Calculated properties

compound	space group	theory	ΔH_f [eV per atom]	experiment
Be2TeSe	I-42d	r2SCAN+rVV10	-0.68	-
LaAsTe	Pnma	r2SCAN+D4	-1.52	-
Sr3Al2As4	C2/c	r2SCAN	-1.17	-
1T-TiTe2	-	rev-vdW-DF2	-0.71	formation enthalpy -50.9 kcal/mol
Rb2SnO2	P212121	HSEsol	-1.40	-
La4Bi3Te	I4/mmm	r2SCAN+rVV10	-1.47	-
Cu2ZnIn2S5	Cm	r2SCAN	-0.70	-
YInO3	I212121	HSE06	-2.64	-
Bi3In3Se8	R-3m	r2SCAN+rVV10	-0.46	-
Cu2CdSnTe2Se2	C2	HSE06	-0.41	-
Ag2HgGeO4	Fmm2	r2SCAN	-0.78	-
LiBC	P63/mmc	optB86b-vdW	-0.43	-
Fe7Al12	P-1	r2SCAN	-0.23	-
Zn4SeS3	Pmn21	r2SCAN	-0.94	-
TiRu6P4	P-6m2	r2SCAN	-0.67	-
Fe2Co3Al	Cmmm	r2SCAN	-0.33	-